Computed values

Formula, Symmetry, Case, Theory, Remark, Energy relative to the P63mc (form 1) structure [meV/atom]
2H-silicon carbide, P6_3mc, wurtzite input cell, PET-OMat-S (machine-learned potential), -, 6.65
4H-zinc sulfide, -, input structure: variant 2 in space group P63mc, rev-vdW-DF2, doubtful: it includes the strain energy of another functional's geometry, 1.15